Computed values

With r2SCAN, we obtain for Cs$_2$SnH$_6$ in Fm-3m, No. 225 a cell volume per atom of 20 Å3/atom. Calculations on MgCdZnO$_3$ in Cm, No. 8 with PBEsol (remark: doubtful) yield a mean clamped-ion dielectric constant of 4.903, a lattice thermal conductivity (κ$_{xx}$ + κ$_{yy}$ + κ$_{zz}$)/3 at room temperature of 16.03 W m⁻¹ K⁻¹, an orientation-averaged phonon thermal conductivity at room temperature for isotopically pure material of 16.72 W m⁻¹ K⁻¹ and a zero-frequency electronic refractive index (directional average) of 2.214. Calculations on ordered BeS$_{0.2}$Te$_{0.8}$ in R3m, No. 160 with PBEsol yield a lowest optical phonon frequency at Γ (imaginary shown as negative) of 48.10 cm⁻¹. With r2SCAN+SOC, we obtain for CdAgPt$_2$In$_2$ in P-4m2, No. 115 an average DOS within approximately ±0.2 eV of the Fermi level of 0.426 states/eV per atom.